First-principles data

Compound	Functional	Remark	Hopping diffusion barrier in the easiest direction [eV]	Barrier for exchange with a surface atom [eV]
a single Cu adatom on Cu(100) with Zr in a quarter of its top layer	PBEsol	not checked against measurements; the adatom is metastable, as it's lower once it enters or rearranges the surface; the adatom is partly embedded, or the surface buckles under it; the added element's arrangement is assumed	0.624	0.512